Crystal & Symmetry & System & Functional & Result \\
\hline
Mo$_{3}$Ir & Pm$\bar{3}$n, cubic & Pb atom occupying an Ir lattice site, Pb doping level: 6.25% & HSEsol & DOS near E$_{F}$ (about ±0.4 eV) 0.855 states/eV per atom \\
Ba$_{4}$In$_{2}$O & P2$_{1}$/m, monoclinic & S atom occupying an O lattice site, 1 of 4 replaced & r²SCAN & average distance from the impurity site to the 4 nearest atoms 3.032 Å; change in cell volume per atom 1.816 % \\
CrRhNi6 & P-6m2 & Au substituting for Ni (site 1 of 2), 1 in 18 & r²SCAN & DOS near E$_{F}$ (about ±0.4 eV) 1.188 states/eV per atom; spin polarisation in the vicinity of the Fermi level -19.71 %; net spin magnetization integrated over the cell 23.41 μB; highest spin magnetic moment among all atomic sites 2.999 μB \\
LaAg$_{3}$Zn$_{2}$ & P6$_{3}$/mmc, hexagonal & (10$\bar{1}$0) facet, d$_{slab}$ = 3.9 Å & PET-OMAD-S (machine-learned potential) & surface energy 0.97 J/m2 \\